[HSE06] BiGaO3 [R3c, #161]: enthalpy of formation = -1.5 eV atom⁻¹
[HSEsol] Ag16Be8SnSi7Te32 [I-4]: magnetic moment = 0.0 μB/atom
[r²SCAN] (1 1 0) HoTlIn surface [Cmmm, #65]: surface energy γ = 0.9 J m⁻²
[r²SCAN] GdRhIn [P-62m, #189] (remark: the magnetic order is undecided): largest site-resolved magnetic moment = 7.10 Bohr magnetons, magnetisation μ0M = 0.00 T, abs((N_↑ − N_↓)/(N_↑ + N_↓)) at EF = 0.00 %, energy advantage of parallel spin alignment over the best alternative arrangement = -3 meV per magnetic atom
[r²SCAN] BaSr3Bi2O [I4mm]: rigidity modulus = 24 GPa, E = 60 GPa
[r2SCAN+rVV10] AuBi [P63/mmc]: rigidity modulus = 18 GPa, E = 52 GPa
[r²SCAN] (1 0 4) Mg4Ag3Tl surface [P4/mmm, #123]: surface energy γ = 0.8 J m⁻²
[r²SCAN] (1 1 0) Li2PdGa surface [F-43m, #216]: work function Φ = 3.8 eV
[r²SCAN] HfNi2Rh [P4/mmm, #123], neutral V(Ni), Ni-rich conditions: energy of formation = 1.8 eV
[r2SCAN+rVV10] Ca2CuO3 [Immm, #71]: elongation of the equilibrium crystal habit = 1.01, Wulff shape flatness = 1.059, Wulff area ratio A_{hkl}/A_total for the dominant form = 32 %, mean surface energy of the equilibrium morphology = 1.23 J m⁻², nanoparticle formation energy (size 5 nm) = -2.347 eV atom⁻¹, sphericity of the Wulff shape = 0.89
[r²SCAN] (1 1 0) LaZn3Ge surface [I4mm, #107]: work function Φ = 3.6 eV
[band alignment in G0W0 (on r2SCAN's bands)] ZrW2O8 [P213], (210) surface (remark: a learned potential puts a cut that couldn't be used 0.22 J/m² lower): IP (G0W0) = 9.81 eV, G0W0 electron affinity of the most stable surface = 3.80 eV
[r²SCAN] MnPdO4 [P21/c], (11-1) surface (remark: on (11−1), O nearest to Pd, H to O): activation barrier Ea for H2O(ads) dissociation with the exchange-correlation functional employed = 0.01 eV
[HSEsol] BiAl(BO3)2 [C2, #5]: magnetic moment = 0.0 μB/atom
[r²SCAN] (11-23) Pt3Te2 surface [R32, #155]: surface energy γ = 0.7 J m⁻²
[the study of adsorption in HSE06 (starting from r2SCAN's structures)] (10-10) Ag2InGaO4 surface [P-3m1, #164]: HSE06 adsorption energy of CO = -0.31 eV
[the study of a defect (r2SCAN, against HSE06's band edges)] HgZn3O4 [Pmn2_1, #31], Cu(Zn): defect formation energy for a midgap Fermi level, minimized over the allowed atomic chemical potentials = 0.51 eV, defect formation energy E_f (most stable site, EF at mid-gap, growth conditions favoring the defect) = 0.42 eV
[r2SCAN+rVV10] Ti3Zn2N [P4_132, #213]: mass density = 6.08 g/cm^3, energy relative to competing phases = 48 meV/atom, E_coh per atom = 4.69 eV atom⁻¹, electronic density of states at the Fermi level N(EF) = 0.74 per eV per atom
[r²SCAN] hexagonal delafossite CuScO2: electron effective mass for density of states calculations = 2.27 m0, hole DOS mass = 19.40 m0, minimum interband spacing to the next-higher band over near-edge electron states = 0.38 eV, electron effective mass in the lightest direction = 1.08 m0, electron effective mass in the heaviest direction = 1.20 m0, magnitude of the exchange splitting of the conduction band edge = 0.00 eV
[HSE06] KN3O4 [P21/c]: computed Eg^dir = 4.53 eV
[r²SCAN] Cr2Rh4C [P-3m1]: rigidity modulus = 155 GPa, E = 385 GPa
[r²SCAN] HfMoSi [Pnma]: enthalpy of formation = -0.7 eV atom⁻¹
[r2SCAN+rVV10] Pb3Te2Br2 [C2/m, #12]: magnetic moment = 0.0 μB/atom
[r²SCAN] V3Sb4 [C2/m] (remark: with most of the surface rearranged): mean surface energy of the equilibrium morphology = 0.83 J m⁻², Wulff area ratio A_{hkl}/A_total for the dominant form = 21 %, Wulff shape flatness = 1.15, elongation of the equilibrium crystal habit = 1.02, sphericity of the Wulff shape = 0.94, nanoparticle formation energy (size 5 nm) = 0.007 eV atom⁻¹